DFT results

Q: What does HSE06 hybrid DFT give for lutetium sesquitelluride in Fddd, no. 70?
A: The calculated energy band gap is 1.11 eV.